Computed values

Within r2SCAN on r2SCAN+rVV10 geometries, a surface O atom (bonded to H and Si, and to Mo of the adsorbate; 0.3 Å below the adsorbate-free surface's top heavy atom) beside the adsorbed product of the step O-MoOCl3* + H → O-MoOCl2* + HCl (earlier: MoOCl4 binds at O-H and loses Cl as HCl) on α-cristobalite SiO2(101) with 4.9 single silanols per nm² (coverage 0.61 per nm²) (remark: the product may have lower forms) is found to have a Bader effective charge of oxygen in the ground state of -1.46 e and a final-state Bader charge of O, including the core-hole charge of -0.90 e.

A surface O atom (bonded to Hf, and to Si of the adsorbate; accepting an H bond from O; level with the adsorbate-free surface's top heavy atom) beside the adsorbed product of the step O-H* + Si(OEt)4 → O-Si(OEt)3* + EtOH on hydroxylated monoclinic HfO2(-111), with 2.3 terminal OH and 2.3 bridging OH per nm² (coverage 0.76 per nm²) was studied in r2SCAN on r2SCAN+rVV10 geometries (remark: the product may have lower forms), where its Bader effective charge of oxygen in the ground state equals -1.47 e and its final-state Bader charge of O, including the core-hole charge equals -0.85 e.

Within r2SCAN meta-GGA, a F–Zn defect pair (F$_{O}$–Zn$_{Al}$) in alpha-alumina (charge 0) is found to have a Bader partial charge q on one oxygen atom lying 3.0 Å from the defect center of -1.59 e, a ⟨q$_{Bader}$⟩ over 2 O atoms at 3.2 Å from the defect centre of -1.68 e, a ⟨q$_{Bader}$⟩ over 2 O atoms at 3.6 Å from the defect centre of -1.68 e, a Bader partial charge q on one oxygen atom lying 3.8 Å from the defect center of -1.68 e, a Bader partial charge q on one oxygen atom lying 4.6 Å from the defect center of -1.68 e and a Bader partial charge q on one oxygen atom lying 5.1 Å from the defect center of -1.68 e.